DFT results

Task: estimate the r2SCAN+rVV10 result for the reaction O-H* + AlCl3 → O-AlCl2* + HCl (first ligand exchange) on hydroxylated wz-ZnO(10-10) surface bearing 3.0 terminal and 3.0 bridging OH plus 3.0 H2O per nm² (1.34 nm² simulation cell) (remark: other bonds change too).
Answer: Al-O internuclear distance across the new bond in the optimized product structure 1.76 Å

Task: estimate the r2SCAN+rVV10 result for the reaction O-AlBr2* + H2O → O-AlBr(OH)* + HBr (co-reactant's ligand exchange; following O-H* + AlBr3 → O-AlBr2* + HBr; the grafted Al is bonded to one O and one OH of the surface) on SiO2(101) (α-cristobalite, 4.9 single silanols/nm²) (computational cell spanning 1.63 nm^2).
Answer: post-reaction bond distance R(Al-O) of the newly formed bond 1.69 Å